compound	space group	case	theory	remark	result	lab value
NiAu₈	I4/mmm	-	DFT-HSE06	-	B0 150 GPa	-
ZrTi₂Ni₃Si₃	P3m1	+1.5% biaxial strain in the (0001) plane	TASK	-	calculated min. direct gap 1.339 eV	-
ordered Ta₀.₅Nb₀.₅As	Imm2	-	DFT (LDA)	-	calculated VBM–CBM gap 0.0 eV	-
ordered ScP₀.₅Sb₀.₅	P4/mmm	-	DFT-HSE06	-	formation energy from the elements -1.3 eV per atom	-
Mg2Zn2STe3	Pmm2	-	SevenNet-0 (machine-learned potential)	-	polycrystalline shear wave velocity 1.855 km s⁻¹; Debye temperature from elastic constants 201.9 K	-
NbMo₅PtIr	Pmm2	-	DFT-PBEsol	-	density of states within about 0.2 eV of the Fermi energy 1.179 states/eV per atom; Hill shear modulus 100.9 GPa; Young's modulus (Voigt–Reuss–Hill average) 270.7 GPa; polycrystalline Poisson's ratio ν (Hill average) 0.341; vL (polycrystal) 5.686 km s⁻¹; polycrystalline shear wave velocity 2.794 km s⁻¹	-
Ta₂Nb₂AsN₃	Pmm2	+0.8% biaxial strain in the (001) plane	MACE-MPA-0 (machine-learned potential)	doubtful: it relaxed to a cell whose proportions differ from the given one's by over 8%	E_strain 1.858 meV per atom; mean in-plane stress σ∥ (positive = tensile) 2.883 GPa	-
K₄ZnSb₂	R3̄m	-2% biaxial strain in the (10-10) plane	DFT-r2SCAN	-	static dielectric constant κ 8	-
Mg4CdS5	I-4m2	-	MN15-L	-	calculated VBM–CBM gap 3.5 eV	-
MgPtIn	F-43m	-	DFT-HSE06	-	formation energy from the elements -0.7 eV per atom	-
VMn₂	I4/mmm	-	DFT-HSE06	-	Debye temperature from elastic constants 652.0 K	-
barium dioxide (BaO₂)	C2/m	-	SCAN	-	calculated VBM–CBM gap 2.8 eV	-
VCoSb	F-43m	at 2.5 GPa	MACE-MPA-0 (machine-learned potential)	-	volume 16 Å^3/atom	-
chalcopyrite silver aluminium diselenide	-	+1% uniaxial strain along [100]	DFT-r2SCAN	-	lowest zone-centre optic mode frequency (negative when imaginary) 27.06 cm-1; average ε∞ 6.097; polarization-averaged long-wavelength refractive index 2.469	unstrained AgAlSe2 (chalcopyrite, I-42d): refractive index 2.47
Ba2HgTe2F2	P-4m2	-	DFT-r2SCAN	-	orientationally averaged effective hole mass (harmonic average) 0.607 m0	-
BaCa4Te5	C2/m	-3% biaxial strain in the (001) plane	MACE-MPA-0 (machine-learned potential)	-	volume 34 Å^3/atom	-
Tl2In3Cl2Br3	Cm	-	DFT-HSE06	-	calculated VBM–CBM gap 2.2 eV	-
B₂NP	P3m1	-	DFT (LDA)	-	volume 9 Å^3/atom	-
CsLiTeCl₆	P312	at 2 GPa	DFT-r2SCAN	-	unit-cell parameter a 6.473 Å; c lattice constant 7.461 Å; density 2.945 g/cm³; nearest-neighbor distance averaged over all atoms 2.594 Å; minimum distance from Cs to its nearest neighbors 3.299 Å; longest center-to-vertex distance in the Cs coordination polyhedron 3.299 Å	-
CaPtPb₂O₆	Cmmm	+4.5% uniaxial strain along [100]	DFT-PBEsol	-	lowest zone-centre optic mode frequency (negative when imaginary) 44.77 cm-1	-
TiNbRu₃Ga	Amm2	-1.5% uniaxial strain along [001]	HSEsol	-	volume 14 Å^3/atom	-
Mg₄NiZn₃	P4/mmm	-	DFT-PBEsol	-	lowest zone-centre optic mode frequency (negative when imaginary) 80.92 cm-1	-
ZnH₂CdO₂Cl₂	P3m1	-	DFT-PBEsol	without LO-TO splitting	highest Γ-point phonon frequency 3576 cm-1	-
PbCdSSe	R3m	-	DFT-PBEsol	doubtful	static dielectric constant κ 63	-
stannite-type Cu₂CdGeTe₄	-	+1.6% uniaxial strain along [001]	r2SCAN+D3(BJ)-ATM	doubtful: the gap is so narrow that the bands may be crossed or inverted	calculated VBM–CBM gap 0.1 eV	-
Ag2Ni5	I4/mmm	-	DFT-r2SCAN	doubtful	volume 12 Å^3/atom	-
HfTiSi	Fmmm	-	DFT-HSE06	-	density of states within about 0.2 eV of the Fermi energy 0.290 states/eV per atom	-
calcium wolframate (CaWO₄)	P2/c	-0.8% biaxial strain in the (100) plane	DFT-r2SCAN	-	unit-cell parameter a 5.192 Å; unit-cell parameter b 5.669 Å; c lattice constant 5.147 Å; density 6.330 g/cm³; nearest-neighbor distance averaged over all atoms 1.905 Å; minimum distance from O to its nearest neighbors 1.777 Å	unstrained CaWO4 (scheelite, I41/a): density 6 g/cm³ (approximate)
Sr₂ZnCd₃Al₂Si₂	C2	-	optB88-vdW	-	density of states within about 0.4 eV of the Fermi energy 0.253 states/eV per atom	-
ZnIn4Sb4S	R3m	-	DFT-PBEsol	without LO-TO splitting	highest Γ-point phonon frequency 291 cm-1	-
NaAg₂BiBr₃Cl₃	P1	-	DFT-HSE06	-	calculated VBM–CBM gap 3.7 eV	-
AlGaSnI6	R3	-0.5% uniaxial strain along [1-100]	r2SCAN50	-	calculated VBM–CBM gap 4.9 eV	-